DFT results

* InGaN2 (Pmc21), (100) surface, 8.3 Å film: PBEsol surface energy 1.56 J/m²
* SnGeO₄ (C2/m), (001)-oriented surface, 22.3 Å slab: HSE12 (remark: doubtful: it includes the strain energy of another functional's geometry) surface energy 0.58 J/m²
* ZrZn₂Ge₂ (Cmcm), (001)-oriented surface, 7.6 Å slab: PBEsol surface energy 1.37 J/m²
* V₃Ti (P4/nmm), (100)-oriented surface, 7.5 Å slab: LDA (remark: doubtful: it includes the strain energy of another functional's geometry) surface energy 2.51 J/m²
* potassium fluoride (Pm3̄m), (110)-oriented surface, 13.5 Å slab: LDA (remark: doubtful: it includes the strain energy of another functional's geometry) surface energy 0.45 J/m²
* CrIrCo2 (Cmcm), (010) surface, 8.8 Å film: PET-OMat-S (machine-learned potential) surface energy 2.84 J/m²
* SnCu₂SSe₂ (Cmc2₁), (110)-oriented surface, 5.9 Å slab: optPBE-vdW (remark: doubtful: it includes the strain energy of another functional's geometry) surface energy 0.43 J/m²
* Zn₂NiSc₃ (Cmmm), (010)-oriented surface, 13.7 Å slab: N12 (remark: doubtful: it includes the strain energy of another functional's geometry) surface energy 1.52 J/m²
* TaBa₂As₃ (Cmcm), (100)-oriented surface, 12.8 Å slab: PET-OMAD-S (machine-learned potential) surface energy 0.55 J/m²
* In₅N₂PAs₂ (Imm2), (100)-oriented surface, 7.8 Å slab: LDA (remark: doubtful: it includes the strain energy of another functional's geometry) surface energy 0.69 J/m²
* Y₄LaP₅ (Immm), (100)-oriented surface, 8.0 Å slab: SevenNet-0 (machine-learned potential) surface energy 1.33 J/m²
* Pb₅STe₄ (C2/m), (010)-oriented surface, 4.5 Å slab: PET-OMat-S (machine-learned potential) surface energy 0.15 J/m²
* ZnHfN2 (P3m1), (11-20) surface, 8.1 Å film: PET-OMat-S (machine-learned potential) surface energy 1.52 J/m²
* GaCuMg₄ (C2/c), (001)-oriented surface, 9.5 Å slab: r2SCAN+SOC (remark: doubtful: it includes the strain energy of another functional's geometry) surface energy 0.91 J/m²
* ScAu2Si (Cmcm), (001) surface, 6.9 Å film: MACE-MPA-0 (machine-learned potential) (remark: doubtful: the cells may differ in a second way, such as a distortion that only some of them made, so their differences needn't come from the stated change) surface energy 1.28 J/m²
* InGaWO6 (P-421m), (100) surface, 7.0 Å film: PBEsol surface energy 0.93 J/m²
* SnInRh₂ (I4/mmm), (100)-oriented surface, 6.5 Å slab: r2SCAN surface energy 1.04 J/m²
* Cu₂Pd₆Ge (C2/m), (001)-oriented surface, 15.4 Å slab: r2SCAN surface energy 1.85 J/m²
* Ga₄InAsSb₄ (Imm2), (100)-oriented surface, 6.5 Å slab: HSE06 surface energy 0.55 J/m²
* Pb₃Ca₅ (P6₃/mcm), (101̄1)-oriented surface, 7.8 Å slab: PBEsol surface energy 0.70 J/m²
* PtPdRb₂O₄ (Amm2), (010)-oriented surface, 12.1 Å slab: r2SCAN surface energy 0.21 J/m²
* ZnAgPS₄ (I4̄), (100)-oriented surface, 11.3 Å slab: GAM (remark: doubtful: it includes the strain energy of another functional's geometry) surface energy 0.24 J/m²
* Zn₂MnN₃ (Cmc2₁), (100)-oriented surface, 4.7 Å slab: PET-OMat-S (machine-learned potential) (remark: not the ground state) surface energy 1.02 J/m²
* caesium calcium bromide (Cmcm), (100)-oriented surface, 8.6 Å slab: r2SCAN+D3(BJ)+SOC (remark: doubtful: it includes the strain energy of another functional's geometry) surface energy 0.38 J/m²